First-principles data

Sr₂NiRh₃Sb₄ (P4̄m2, #115) | r2SCAN | plasma frequency: 4.12 eV | rms Fermi velocity: 5.05 ×10⁵ m/s | resistivity times mean free path: 15.6 ×10⁻¹⁶ Ω m² | lowest plasma frequency: 2.70 eV | highest plasma frequency: 4.67 eV | resistivity times mean free path along best axis: 12.0 ×10⁻¹⁶ Ω m²
C28H16Cu2FeN12 (P-1) | r2SCAN+rVV10 | formation energy: 0.13 eV per atom
Cs₄Co₃F₁₀ (P1̄, #2) | r2SCAN+U | elastic constant (C24): 0.0 GPa | elastic constant (C25): -0.1 GPa | elastic constant (C26): 0.0 GPa | elastic constant (C34): -0.1 GPa | elastic constant (C35): -0.1 GPa | elastic constant (C36): 0.1 GPa
Dy₃Rh₃Ga₈ (Immm, #71) | r2SCAN | unscreened plasma energy of free electrons: 3.16 eV | least unscreened plasma energy over polarisations: 2.31 eV | lowest plasmon: 14.36 eV | sunlight absorbed by an opaque piece: 44 % | daylight through a 10 nm film: 24 % | width of hyperbolic range: 0.00 eV